Calculated properties

| Compound | Space group | Case | Method | Remark | Result |
|---|---|---|---|---|---|
| the gas-phase oxidative addition Rh(EtCp) + H2S → RhH(EtCp)(SH) | - | - | r2SCAN-D4//ωB97X-D3(BJ) | the same calculation in ωB97M-V missed its lab check on activation energies | transition-state enthalpy at 298 K (relative to the separated reactants, triplet path, step 1 of 2) -120.6 kJ/mol |
| interstitial H near the interface of Al2O3 on Ge(001) | - | 0.3 Å into the Ge from interface 2, the lower (001) face of Ge against Al2O3, bonded to 1 O at charge +1, bonded to 1 O at charge -1, Fermi level at the VBM of Ge, against H2 molecules | r2SCAN meta-GGA | one site in one model; the H stays a proton, with its electrons on the stack's own atoms; its depth differs with its charge; not checked against measurements | formation energy (charge -1) 0.05 eV |
| the reaction SiBr2(CH3)2* → SiBr2CH3* + CH3* on W(110) | - | - | rev-vdW-DF2 | not checked against measurements | reaction energy (each species adsorbed separately) -1.62 eV |
| wurtzite GaN | P6_3mc | pair made of a substitutional Al impurity at the Ga site and a substitutional Cd impurity at the Ga site, charge 0, spin 1/2, about Cs symmetry, nucleus: Ga with 4 N at 1.93 to 1.95 Å, 1.94 Å from the atom with the most spin, mean of 2 alike | r2SCAN on HSE06 geometries | - | quadrupole coupling eQVzz/h of ⁶⁹Ga 8.64 MHz; net spin on the atom (in its Voronoi cell) -0.004 electrons |
| peracetic-acid-mediated oxidation of the Ge-Ge bond of GeH(SiH3)2-GeH3 (cluster model for SiGe) in water | - | 3 extra explicit waters, c(etchant) = 1 mol/L, oxidation in one step | r2SCAN-D4/SMD//B3LYP-D4 | this method missed its lab check; B3LYP-D4 and ωB97M-V disagree, so the saddle may be misplaced; ωB97M-V's barriers for Ge and SiGe are far above those from measured etch rates | log10 of the Eyring rate per bond in s⁻¹ (25 °C, 1 mol/L of etchant) -3.7 |
| amorphous In-Ga-Zn-O (In:Ga:Zn = 4:1:1) | - | O atom (bonded to 3 In and 1 Zn; 3.45 Å from the defect) at two interstitial H from a split H2 (charge 0; as one H on metal and a hydroxyl; the metals nearest to either H are In at 1.8 Å, In at 2.6 Å, In at 2.6 Å, In at 2.6 Å and In at 2.7 Å) | HSE06 on r2SCAN geometries | such values missed their lab check; a learned potential made the glass | quadrupole coupling C_Q of ¹⁷O -3.73 MHz |
| bare α-Al2O3(0001) | - | band of the symmetric Si-C stretch of CH3 bonded to Si (one mode per cell) at the reacting site after the step SiMe2(NMe2)2 → SiMe2(NMe2)* + NMe2*, 1.4 nm² cell | DFT (PBEsol) | such values missed their lab check in r2SCAN+rVV10; other bonds also changed, which the equation doesn't show; the product may have lower forms | harmonic wavenumber 691 cm-1 |
| carbon-doped oxide (SiCOH) with one CH3 for every three Si (amorphous Si30C10O55H30 model) | - | reaction Si-O + H2S → Si-SH + H-O of one molecule with one Si-O bond, for one representative 1.62 Å Si–O bond, attacked Si coordinated by 4 O, leaving O by 2 Si, Si–O–Si angle 136° | r2SCAN+rVV10 | this method missed its lab check on reaction energies; the glass is a bond-switching model | free energy of reaction (each gas at 1 bar, 25 °C) 1.87 eV; free energy of reaction (each gas at 1 bar, 400 °C) 2.49 eV; free energy of reaction (each gas at 1 bar, 900 °C) 3.28 eV |
| fragmentation of Rh(100)-bound SiHOC(CF3)(CHC(CF3)(O)) into SiH and hexafluoroacetylacetonate (hfac) adsorbates | - | hfac: hexafluoroacetylacetonate | rev-vdW-DF2 | not checked against measurements | reaction energy (each species adsorbed separately) -0.45 eV |
| SnO2 (P42/mnm) with As on 2.08% of the Sn sites (5.7×10²⁰ cm⁻³) | - | periodic array of neutral dopants, at the undoped r2SCAN lattice, no spin-orbit coupling | LAK on r2SCAN geometries | the same calculation in HSE06 missed its lab check | optical effective mass along c (undoped host with as many electrons in rigid bands) 0.309 m_e; optical effective mass perpendicular to c (undoped host with as many electrons in rigid bands) 0.376 m_e |
| clean AlN(0001) (2×2) Al-adatom surface | - | neutral P atom on N's site, simulation cell of area 1.00 nm² | HSE06-D3(BJ)//r2SCAN+rVV10 | r2SCAN+rVV10 missed its lab check; includes a rearrangement of the surface | segregation energy from the sixth atomic layer to the fourth atomic layer (negative if favourable) -0.62 eV |
| gaseous ZrCl3(OEt) | - | name: trichloro(ethoxo)zirconium | binary-encounter-Bethe (BEB) theory on G0W0 levels//ωB97X-D3(BJ) | not checked against measurements | electron-impact ionization rate coefficient (Maxwellian electrons, kT = 2 eV) 3.4e-16 m³/s; electron-impact ionization rate coefficient (Maxwellian electrons, kT = 3 eV) 3.5e-15 m³/s; electron-impact ionization rate coefficient (Maxwellian electrons, kT = 5 eV) 2.6e-14 m³/s; electron-impact ionization rate coefficient (Maxwellian electrons, kT = 10 eV) 1.5e-13 m³/s |